Computed values

Task: estimate the Boltzmann equation in r²SCAN, with Ge's mass set to 28.1 result for Al<sub>2</sub>GeTe (I-42d, #122) (temperature: 300, mass of: Ge, mass: 28.1).
Answer: mean lattice thermal conductivity at 300 K by the Boltzmann equation in r2SCAN, with one element's mass changed 15.56 W/(m K), lattice thermal conductivity in its best direction at 300 K by the Boltzmann equation in r2SCAN, with one element's mass changed 16.16 W/(m K), lattice thermal conductivity in its worst direction at 300 K by the Boltzmann equation in r2SCAN, with one element's mass changed 14.36 W/(m K), ratio of the best direction's lattice thermal conductivity to the worst's at 300 K by the Boltzmann equation in r2SCAN, with one element's mass changed 1.13, mean lattice thermal conductivity with one isotope of each element at 300 K by the Boltzmann equation in r2SCAN, with one element's mass changed 16.42 W/(m K) and mean width of the phonons, as a share of their frequency, at 300 K by the Boltzmann equation in r2SCAN, with one element's mass changed 0.70 %